DFT results

Formula; Space group; Functional; Crystal density [g/cm^3]; Energy relative to competing phases [meV atom⁻¹]; Atomization energy per atom [eV atom⁻¹]; Total DOS at the Fermi energy [per eV per atom]
Hf2Fe17; P63/mmc; r2SCAN meta-GGA; 8.76; 75; 4.85; 0.47